Calculated properties

r2SCAN gives V4Mn2CoSi [No. 166] a largest local moment of 2.68 μB, a μ_0M_s of 0.09 T and a magnitude of the spin polarisation P at the Fermi energy of 1 %.
HSE06 predicts that PrRhTe [No. 216] (remark: 4f levels left out) has a calculated band gap of 1.2 eV.
r2SCAN predicts that a (100)-oriented IrTa7Nb7ReO40 surface [No. 1] has a surface energy of 0.7 J/m².
r2SCAN+rVV10 gives KSn30TcSe32 [No. 1] a volume per atom of 27 Å³ per atom.
r2SCAN predicts that a (301)-oriented Ca7CuZn8O16 surface [No. 4] has a surface energy of 1.1 J/m².
PBEsol gives a neutral oxygen monovacancy in KBa12Sr3Ir8Ta8O48 [No. 216] (O-rich) an energy of formation of 4.4 eV.
r2SCAN predicts that Hf3ZrO8 [No. 2] has a formation enthalpy of -3.8 eV per atom.
r2SCAN gives the (110) surface of MgZrRh2 [P4/mmm] a surface energy of 1.8 J/m².
HSEsol predicts that Ba16Al8SnSb7S39Cl [No. 8] has a formation enthalpy of -1.6 eV per atom.
r2SCAN+D4 gives W7Sb8Se14 [P3] a net spin moment of 0.0 Bohr magnetons per atom.
r2SCAN gives Hf4C2N [No. 12] a volume per atom of 14 Å³ per atom.
r2SCAN+rVV10 predicts that B4As3P [No. 31] has a shear modulus G of 148 GPa and a Young's modulus (Y) of 334 GPa.